{"compound": "bare TiN(100) slab", "system": "reaction RuCpEt(CO)2 → Ru(C5H5)Et(CO)* + CO* (RuCpEt(CO)2 = dicarbonyl(cyclopentadienyl)(ethyl)ruthenium) at a full inhibitor layer of bis(dimethylamino)dimethylsilane (bound by SiMe2(NMe2)2 → SiC4H12N* + C2H6N*; 1.1 per nm²), less one molecule per cell,, 1.78 nm² cell", "method": "optB88-vdW//r2SCAN+rVV10", "remark": "not checked against measurements; an unconfirmed saddle; other bonds change too", "apparent activation energy relative to the separated reactants [eV]": -0.63, "transition-state energy relative to the adsorbed state [eV]": 0.45, "change in transition-state energy due to the inhibitor (inhibited − uninhibited, most favorable site on each) [eV]": -0.13}
{"compound": "clean W(110) surface", "system": "reaction Hf(NMe2)4 → C8H23HfN4* + H* (by C-H scission; Hf(NMe2)4 = tetrakis(dimethylamido)hafnium) at a full inhibitor layer of octylphosphonic acid (bound by OctPO3H2 → PC8H18O3* + ½ H2; 5.4 per nm²), 1.48 nm² cell, gas at 10 Pa", "method": "transition-state theory on r2SCAN+rVV10", "remark": "not checked against measurements; a surface atom is drawn up, over an unknown barrier; from a constrained structure, not a true saddle; its electronic state is in doubt; with estimated vibrations", "log10 of the frequency factor for reaction of the adsorbed molecule in s⁻¹ at 250 °C": 8.5, "base-10 logarithm of the unimolecular rate constant from the adsorbed state in s⁻¹ at 250 °C": -116.0}
{"compound": "clean Cu(110) surface", "system": "reaction [C4H9S]* + MoCl5 → Cl* + [C4H9S]MoCl4 at a full inhibitor layer of butanethiol (bound by BuSH → C4H9S* + ½ H2; 5.6 per nm²), less one molecule per cell,, 1.08 nm² cell, gas at 10 Pa", "method": "transition-state theory on rev-vdW-DF2//r2SCAN+rVV10", "remark": "not checked against measurements; from a constrained structure, not a true saddle; the adsorbed precursor is ionized, so this holds only at about one per cell; the top may be a constrained point on the way into the layer; with estimated vibrations", "log10(r_net / s⁻¹) per site at 250 °C, competing reactions neglected": 1.0, "log10(r_net / s⁻¹) per site at 400 °C, competing reactions neglected": 3.3, "log10(r_net / s⁻¹) per site at 550 °C, competing reactions neglected": 2.6}
{"compound": "unpassivated a-HfO₂ slab without adsorbates", "system": "reaction Ru(tmm)(CO)3 → Ru(tmm)(CO)2* + CO (Ru(tmm)(CO)3 = tricarbonyl(trimethylenemethane)ruthenium), 1.19 nm² cell, gas at 10 Pa", "method": "transition-state theory on optB88-vdW//r2SCAN+rVV10", "remark": "r2SCAN+rVV10 missed its lab check on sticking probabilities; one patch of a glass that a learned potential made; the adsorbed molecule has a nearly broken bond", "activation energy for reaction out of the adsorbed state from the Arrhenius equation at 250 °C [eV]": 1.26, "base-10 logarithm of the unimolecular rate constant from the adsorbed state in s⁻¹ at 250 °C": 1.5}
{"compound": "clean Ru(0001) surface", "system": "methoxo(methyl)bis(methylcyclopentadienyl)hafnium adsorbed, 1.01 nm² cell", "method": "transition-state theory on optB88-vdW//r2SCAN+rVV10", "remark": "not checked against measurements; crowded by its periodic images; the adsorbed molecule has a nearly broken bond", "Arrhenius desorption activation energy of the intact molecule at 250 °C [eV]": 1.82, "log10 of the rate coefficient for molecular desorption in s⁻¹ at 150 °C": -0.1, "log10 of the rate coefficient for molecular desorption in s⁻¹ at 250 °C": 4.0, "log10 of the rate coefficient for molecular desorption in s⁻¹ at 350 °C": 6.8, "log10 of the rate coefficient for molecular desorption in s⁻¹ at 450 °C": 8.8}
{"compound": "amorphous SiO₂ film surface with an areal OH density of 4.1/nm²", "system": "reaction O-[C3H9Si]* + Cu(hfac)2 → O-Cu(hfac)* + [C3H9Si]hfac (Cu(hfac)2 = bis(hexafluoroacetylacetonato)copper) at a full inhibitor layer of (dimethylamino)trimethylsilane (bound by SiMe3(NMe2) + H* → SiC3H9* + C2H7N; 2.8 per nm²), less one molecule per cell,, 1.45 nm² cell", "method": "ωB97M-V//r2SCAN+rVV10", "remark": "not checked against measurements; from a constrained structure, not a true saddle; one patch of a glass that a learned potential made; the slab has a lower form", "apparent activation energy relative to the separated reactants [eV]": 0.97, "transition-state energy relative to the adsorbed state [eV]": 1.99}